formula & case & theory & remark & result \\
\hline
gaseous PF2Cl⁺ & doublet, cation of: chlorodifluorophosphine & ωB97X-D3(BJ) & - & Hirshfeld charge on the P atom 0.72 e; Hirshfeld charge on each F atom 0.01 e; Hirshfeld charge on the Cl atom 0.26 e; Hirshfeld spin population on the P atom 0.62; Hirshfeld spin population on each F atom 0.09; Hirshfeld spin population on the Cl atom 0.20 \\
AlN(10-10) with NH2 and H coadsorbed one per site on all first-layer Al and N atoms respectively & band of the symmetric C-H stretch of CH3 bonded to N (one mode per cell) at the reacting site after the step N-H* + Hf(NEtMe)4 → N-Hf(NEtMe)3* + HNEtMe, cell covering 0.9 square nanometres & DFT-PBEsol & the product may have lower forms & mean length of the stretching bonds 1.115 Å \\
silicon (111) with a full monolayer of OH, one on each top-layer atom & etch step (*Si)3Si(OH) + HBr(g) → (*Si)3SiBr + H2O(g) (HBr replacing OH), computational cell spanning 1.15 nm² in the surface plane & RPBE//r²SCAN+rVV10 & r2SCAN+rVV10 missed its lab check on barriers; a higher saddle may lie on the way; the saddle covers only a later part of the step & activation barrier (from the start of the path) 0.80 eV; transition-state energy (relative to the separated reactants) 0.74 eV \\
freestanding 1T-ZrS2 monolayer with one Ni adatom & - & DFT-HSE06 & depends on the cell's size; such values missed their lab check & transition level above valence band (0/-1) 2.12 eV; transition level below conduction band (0/-1) -0.07 eV; transition level relative to the vacuum level (0/-1) -4.99 eV; transition level above valence band (-1/-2) 2.49 eV; transition level below conduction band (-1/-2) -0.44 eV; transition level relative to the vacuum level (-1/-2) -4.62 eV \\